Computed values

formula	space group	theory	result
Sr3In3Sn	C2/m	r²SCAN	closest In–In contact distance 2.98 Å; NN In–Sn separation 2.99 Å; NN Sr–In separation 3.48 Å
SmPtGe	Pnma	r²SCAN	mean imaginary part of the interband dielectric function from 800 to 2500 nm 22